Simulation summary

According to r²SCANh, chalcopyrite CuGaSe2 has a cell length a of 5.608 Å and a c-axis lattice parameter of 11.066 Å. In experiments on CuGaSe2 (I-42d), a = 5.61 Å (298 K).